DFT results

| Crystal | Symmetry | System | Theory | Remark | Result |
|---|---|---|---|---|---|
| trigonal Zn(OH)F(0001) slab | P3̄m1 | - | HSE06, as a correction to r2SCAN+rVV10 | - | ionisation energy by HSE06 9.73 eV; electron affinity by HSE06 at the most stable face 4.53 eV |
| rhombohedral NiHf₃S₆ | R3 | - | r²SCAN | - | density 6.54 g/cm³; energy above competing phases 3 meV/atom; cohesive energy 5.77 eV/atom |
| orthorhombic Y₂ZnTe₄ | Pnma | - | HSE06 | - | calculated least direct gap 1.72 eV; calculated band gap with spin-orbit coupling 1.41 eV; density 5.27 g/cm³; energy above competing phases 38 meV/atom |
| trigonal NiPt₂Sn₆ | P3̄m1 | - | r²SCAN | - | formation energy -0.33 eV per atom |
| cubic LuScPd₂ | Fm3̄m | - | r²SCAN | - | shear modulus 36 GPa; Young's modulus 97 GPa |
| RbK3Cu12Se8 | Pm | - | r²SCAN | - | formation energy -0.52 eV per atom |
| orthorhombic ScTi₅N₃(101) slab | Pmn2₁ | - | r²SCAN | - | surface energy 2.48 J/m² |
| orthorhombic FrUO₃F | Imma | - | r2SCAN+D4 | - | volume 22.9 Å³ per atom |
| ThSn2S4 | P2/c | neutral S vacancy, S-rich | HSE06+D3 | - | formation energy 2.62 eV |
| orthorhombic ordered Rb₀.₅K₀.₅Sc₉Zr₄O₂ | Pmm2 | - | r²SCAN | - | calculated band gap 0.00 eV |
| KGaBr4 | R3c | (11-20) surface | band alignment in G0W0 (on r2SCAN's bands) | - | ionisation energy by G0W0 9.33 eV; electron affinity by G0W0 at the most stable face 2.85 eV |
| cubic perovskite LaCuO₃ | - | - | r2SCAN+U+rVV10 | - | shear modulus 114 GPa; Young's modulus 288 GPa |
| LiBa2Ag16 | R3m | - | r²SCAN | - | magnetic moment 0.00 μB per atom |
| orthorhombic SrNiIn₄(010) slab | Cmcm | no spin | r²SCAN | - | work function 3.98 eV |
| tetragonal Hf₅BN₄(001) slab | I4/m | - | r²SCAN | on (001), O next to Hf, H to B and Hf | barrier to splitting adsorbed H2O in r2SCAN 0.21 eV; energy of H2O's fragments side by side in r2SCAN -1.85 eV; transition-state energy for splitting H2O in r2SCAN -0.62 eV |
| cubic Pb₃Ru₃O₁₁ | Pn3̄ | - | r²SCAN | - | formation energy -1.15 eV per atom |